compound  system  method  remark  quadrupole coupling C_Q of ¹⁷O [MHz]  field-gradient asymmetry η
amorphous InGaZnO4 (cooled at 270 K/ps)  O atom (bonded to 1 In, 1 Ga and 1 Zn at 1.82 to 2.11 Å), defect-free, quenched sample 5  r²SCAN  such values missed their lab check; a learned potential made the glass  4.74  0.42